{"compound": "C10H11N3O", "space_group": "#9", "method": "hybrid DFT (HSE06)", "calculated band gap [eV]": 3.37}
{"compound": "Bi3Te4O10Cl5", "space_group": "C2/m", "method": "r²SCAN+rVV10", "hole density of states mass [m_e]": 5.1, "effective density of valence states at 300 K [per cm³]": 2.9e+20, "distance to the next valence band [eV]": 0.30}
{"compound": "intermetallic Pd2AgZn", "space_group": "#123", "method": "DFT (r2SCAN)", "shear modulus [GPa]": 47.1, "Young's modulus [GPa]": 127, "Poisson ratio": 0.35, "density [g/cm³]": 10.7, "hydrostatic bulk modulus [GPa]": 145, "universal anisotropy index": 2.2}
{"compound": "nickel titanium fluoride (NiTiF6)", "space_group": "#225", "method": "r²SCAN+U", "gap slope with pressure [meV/GPa]": -26.9, "calculated gap slope with log volume [eV]": 2.65, "calculated least direct gap slope with log volume [eV]": 2.65, "log moment slope with log volume": 0.00, "hydrostatic bulk modulus [GPa]": 98.3}